Calculated properties

K3As(10-10)/SnS(100) heterointerface by r2SCAN+rVV10 with HSE06 band edges (remark: this method missed its lab check) => valence band offset of K3As with respect to SnS 0.06 eV, conduction band offset of K3As with respect to SnS -0.35 eV
MgBr2(0001)/Bi2Se3O10(110) heterointerface by r2SCAN+rVV10 with HSE06 band edges (remark: this method missed its lab check) => valence band offset of MgBr2 with respect to Bi2Se3O10 0.05 eV, conduction band offset of MgBr2 with respect to Bi2Se3O10 1.06 eV
ZnSnAs2(100)/CdSnAs2(100) heterointerface, lattice match 2 by HSE06 (remark: not checked against measurements) => valence band offset of ZnSnAs2 with respect to CdSnAs2 0.02 eV
P-4m2 InGaP2(001) [zincblende (100)] on Pa-3 PtP2(100) by r2SCAN+rVV10 with HSE06 band edges (remark: this method missed its lab check) => valence band offset of InGaP2 with respect to PtP2 -0.12 eV, conduction band offset of InGaP2 with respect to PtP2 -0.06 eV
PbTe(100)/CdP2(010) heterointerface by r2SCAN+rVV10 with HSE06 band edges (remark: this method missed its lab check) => valence band offset of PbTe with respect to CdP2 0.07 eV, conduction band offset of PbTe with respect to CdP2 -1.82 eV
Zr3GeO8(001)/GeSb2Te4(0001) heterointerface by r2SCAN+rVV10 with HSE06 band edges => valence band offset of Zr3GeO8 with respect to GeSb2Te4 -3.83 eV, conduction band offset of Zr3GeO8 with respect to GeSb2Te4 1.76 eV
Pbca ZnAs(001) on Pnma GeSe(100) by r2SCAN+rVV10 with HSE06 band edges => valence band offset of ZnAs with respect to GeSe 0.29 eV, conduction band offset of ZnAs with respect to GeSe -0.13 eV
F-43m ZnSe(100) on Fd-3m C(100) by r2SCAN+rVV10 with HSE06 band edges => valence band offset of ZnSe with respect to C 0.08 eV, conduction band offset of ZnSe with respect to C -2.89 eV
CdSnP2(101)/AgGaSe2(101) heterointerface by r2SCAN+rVV10 with dielectric-dependent hybrid r2SCAN band edges (remark: this method missed its lab check) => valence band offset of CdSnP2 with respect to AgGaSe2 0.26 eV, conduction band offset of CdSnP2 with respect to AgGaSe2 -0.06 eV
ZnSnAs2(100)/AlInAs2(001) [zincblende (100)] heterointerface, lattice match 3 by HSE06 (remark: not checked against measurements) => valence band offset of ZnSnAs2 with respect to AlInAs2 0.29 eV
Ba2ZrO4(001)/FeSe2(101) heterointerface by r2SCAN+rVV10 with HSE06 band edges => valence band offset of Ba2ZrO4 with respect to FeSe2 -0.41 eV, conduction band offset of Ba2ZrO4 with respect to FeSe2 2.64 eV
Si3Ge(112) [diamond structure (110)]/CuAlS2(110) heterointerface by r2SCAN+rVV10 (remark: not checked against measurements) => valence band offset of Si3Ge with respect to CuAlS2 1.00 eV, conduction band offset of Si3Ge with respect to CuAlS2 -0.79 eV
SrMoO4(001)/Bi2OS2(001) heterointerface by r2SCAN+rVV10 with HSE06 band edges => valence band offset of SrMoO4 with respect to Bi2OS2 -2.83 eV, conduction band offset of SrMoO4 with respect to Bi2OS2 1.69 eV
P4/nmm BaZrN2(001) on F-43m BP(100) by r2SCAN+rVV10 with HSE06 band edges => valence band offset of BaZrN2 with respect to BP 0.01 eV, conduction band offset of BaZrN2 with respect to BP 0.04 eV
PbSe(110)/Si3Ge(112) [diamond structure (110)] heterointerface by r2SCAN+rVV10 with HSE06 band edges (remark: this method missed its lab check) => valence band offset of PbSe with respect to Si3Ge -0.16 eV, conduction band offset of PbSe with respect to Si3Ge -0.83 eV
rhombohedral GeTe(11-20)/BaMg2P2(10-11) heterointerface by r2SCAN+rVV10 with HSE06 band edges (remark: this method missed its lab check) => valence band offset of GeTe with respect to BaMg2P2 0.66 eV
TiO2(112) [I4_1/amd]/BiOF(001) heterointerface by r2SCAN+rVV10 with HSE06 band edges (remark: this method missed its lab check) => valence band offset of TiO2 with respect to BiOF 0.11 eV, conduction band offset of TiO2 with respect to BiOF -0.38 eV
cubic CdS(110)/cubic CdSe(110) heterointerface by r2SCAN+rVV10 with HSE06 band edges (remark: this method missed its lab check) => valence band offset of CdS with respect to CdSe -0.53 eV, conduction band offset of CdS with respect to CdSe 0.19 eV
monoclinic Al2O3(100)/NbBO4(110) heterointerface by r2SCAN+rVV10 with HSE06 band edges => valence band offset of Al2O3 with respect to NbBO4 1.42 eV, conduction band offset of Al2O3 with respect to NbBO4 3.75 eV
Cu2O(110)/Cu2CdGeTe4(110) heterointerface by r2SCAN+rVV10 with HSE06 band edges (remark: this method missed its lab check) => valence band offset of Cu2O with respect to Cu2CdGeTe4 -0.54 eV
CdSnAs2(100)/InAs(100) heterointerface, lattice match 3 by r2SCAN+rVV10 (remark: not checked against measurements) => valence band offset of CdSnAs2 with respect to InAs 0.02 eV, conduction band offset of CdSnAs2 with respect to InAs 0.00 eV
Pnma Cd2GeAs4(001) on I4/mmm SrO2(001) by r2SCAN+rVV10 with HSE06 band edges => valence band offset of Cd2GeAs4 with respect to SrO2 2.00 eV, conduction band offset of Cd2GeAs4 with respect to SrO2 -1.97 eV
TlF(100)/SiO2(100) [I-42d] heterointerface by r2SCAN+rVV10 with HSE06 band edges => valence band offset of TlF with respect to SiO2 3.70 eV, conduction band offset of TlF with respect to SiO2 -0.69 eV